First-principles data

At the r2SCAN meta-GGA level, Ni2Pd4Te [P4/mmm] shows a formation energy of -0.08 eV/atom.

According to r2SCAN meta-GGA, ZnCoFe2V2O10 [Pmn21] has a formation energy of -1.98 eV/atom.

At the r2SCAN meta-GGA level, Li4InO2 [R-3m] (spin-unpolarized) shows a formation energy of -1.64 eV/atom.

According to r2SCAN meta-GGA, InRhTiO5 [Cc] has a formation energy of -2.06 eV/atom.